First-principles data

Compound, Case, Functional, Remark, Most stable charge state for EF at the valence band maximum of monolayer MoS2 [e], Stable charge state with the Fermi level at the conduction band minimum of monolayer MoS2 [e]
(V_S + H) near the interface of monolayer MoS2 with an overlying amorphous Al2O3 film, 1.5 Å into the monolayer MoS2 from interface 1, HISS, one site in one model; shallow levels aren't counted; the passivant doesn't stay bonded at the defect; its depth differs with its charge, 1, -1